First-principles data

[r2SCAN] CHf₃N₃Nb (Pmmm): mass density = 12.21 g/cm³, mean NN distance = 2.252 Å, lattice parameter a = 3.200 Å, cell parameter along the b axis = 4.527 Å, c lattice constant = 6.409 Å, average distance from the Nb site to its 6 nearest neighbors = 2.277 Å